Computed values

At the ωB97X-D3(BJ) level, the gas-phase ligand exchange Cu(iPr-amd) + AlH(CH3)2 → CuH + Al(iPr-amd)(CH3)2 (iPr-amd: N,N'-diisopropylacetamidinate) shows a length of the newly formed Cu–H bond in the first product of 1.49 angstrom, a Cu-H Mayer BO (bond formed, product 1) of 1.02, a net atomic charge of Cu in the first product by Hirshfeld partitioning of 0.20 e, a length of the newly formed Al–N bond in the second product of 1.94 angstrom, a Mayer bond order of the new Al-N bond in the second product of 1.30 and a net charge on Al in the second product from Hirshfeld population analysis of 0.47 e.
According to ωB97X-D3(BJ), the gas-phase ligand exchange Cu(Me-amd) + BH3 → CuH + BH2N(C(CH3)(NCH3))(CH3) (Me-amd: N,N'-dimethylacetamidinate) has a length of the newly formed Cu–H bond in the first product of 1.49 angstrom, a Cu-H Mayer BO (bond formed, product 1) of 1.02, a net atomic charge of Cu in the first product by Hirshfeld partitioning of 0.20 e, a length of the newly formed B–N bond in the second product of 1.60 angstrom, a Mayer bond order of the new B-N bond in the second product of 1.62 and a net charge on B in the second product from Hirshfeld population analysis of 0.03 e.
According to ωB97X-D3(BJ), gaseous CuH2 (name: copper dihydride) has a distance from central Cu to ligand H of 1.518 angstrom and a bond angle ∠(H–Cu–H) of 121 deg.
At the ωB97X-D3(BJ) level, the gas-phase ligand exchange Cu(iPr-amd) + BH3 → CuH + BH2N(C(CH3)(NCH(CH3)2))(CH(CH3)2) (iPr-amd: N,N'-diisopropylacetamidinate) shows a length of the newly formed Cu–H bond in the first product of 1.49 angstrom, a Cu-H Mayer BO (bond formed, product 1) of 1.02, a net atomic charge of Cu in the first product by Hirshfeld partitioning of 0.20 e, a length of the newly formed B–N bond in the second product of 1.60 angstrom, a Mayer bond order of the new B-N bond in the second product of 1.62 and a net charge on B in the second product from Hirshfeld population analysis of 0.02 e.
According to ωB97X-D3(BJ), the gas-phase ligand exchange Cu(acac)2 + AlH(CH3)2 → CuH(acac) + Al(acac)(CH3)2 (acac: acetylacetonate) has a length of the newly formed Cu–H bond in the first product of 1.50 angstrom, a Cu-H Mayer BO (bond formed, product 1) of 0.94, a net atomic charge of Cu in the first product by Hirshfeld partitioning of 0.52 e, a length of the newly formed Al–O bond in the second product of 1.85 angstrom, a Mayer bond order of the new Al-O bond in the second product of 1.34 and a net charge on Al in the second product from Hirshfeld population analysis of 0.50 e.